Calculated properties

Zr4CP3 (space group Pm-3m) was studied in MS0, where its cell volume per atom equals 17.2 Å³/atom.